DFT results

formula	symmetry	case	method	remark	result	experiment
Cr2Mn	Cmcm	+1.6% biaxial strain in the (010) plane	MEAM (force field)	-	lowest zone-center optical phonon frequency (negative if imaginary) 103.3 cm^-1	-
Sn2Ge3	R3m	-	GGA-PBEsol	-	formation energy from the elements 0.04 eV per atom	-
MgNiTh2N4 (magnesium nickel thorium nitride)	Pmm2	-	MACE-MPA-0 (machine-learned potential)	doubtful: it relaxed to a cell whose proportions differ from the given one's by over 8%	V/N 15.4 Å³/atom	-
KSbF6	R-3	-	SevenNet-0 (machine-learned potential)	-	lowest zone-center optical phonon frequency (negative if imaginary) 34.82 cm^-1	-
rhombohedral BiFeO3	-	-2% biaxial strain parallel to (10-10)	PBEsol+SOC	-	net magnetic moment μ 0.00 μB/atom	BiFeO3 (perovskite): saturation moment per atom = 0.01 μB (in a saturating field, 5 K, weak ferromagnetism of canted antiferromagnet, epitaxial film, SQUID magnetometry)
Ca4SeTe3	R3m	-	r²SCAN	-	effective mass of electrons 1.08 m0	-
InGa2P2As	I-4m2	at a pressure of 2 GPa	HSE12	-	theoretical band gap 2.03 eV	-
BaLaIr2Ge6 (barium lanthanum iridium germanide)	Amm2	-	r2SCAN+SOC	-	mean density of states in a window of roughly ±0.2 eV centred on EF 0.302 states/eV per atom	-
RbMoTeO6	P312	-	GGA-PBEsol	-	V/N 16.9 Å³/atom	-
LuScTe2BrCl	Pmm2	+3% biaxial strain parallel to (001)	r2SCAN+D3(BJ)	-	theoretical band gap 1.04 eV	-
intermetallic PtAl4	R-3m	-	PET-OMat-S (machine-learned potential)	-	formation energy from the elements -0.31 eV per atom	-
GeSiC2	P-6m2	at a pressure of 3 GPa	HSE06+D3(BJ)	-	theoretical band gap 2.02 eV	-